PBE+D3(BJ) predicts that HfSnSSe3 (#156) (biaxially strained by +3% in the (0001) plane, cell otherwise fixed) has a computed lowest direct band-gap energy E_dir of 1.077 eV.